First-principles data

PBEsol on r2SCAN geometries run on TiN(111)/orthorhombic Hf0.5Zr0.5O2/TiN(111) stack, interstitial F (1.1 Å outside the electrode's outer plane that the polarization points towards; nearest its centre are F at 0.0 Å, Zr at 2.2 Å and Ti at 2.2 Å) in a stack (remark: atoms' shifts narrowly missed their lab check; one small model of the interface; the stack's own moments are left out) finished: initial-state N 1s binding energy shift due to the defect, for a single atom 2.9 Å from the defect centre = 0.01 eV, defect-induced O 1s XPS binding energy shift in the initial-state approximation, averaged over 4 atoms located 2.9 Å from the center of the defect = 0.02 eV, initial-state O 1s binding energy shift due to the defect, for a single atom 3.2 Å from the defect centre = 0.06 eV, initial-state O 1s binding energy shift due to the defect, for a single atom 3.3 Å from the defect centre = 0.05 eV, initial-state Ti 2p binding energy shift due to the defect, for a single atom 3.5 Å from the defect centre = 0.02 eV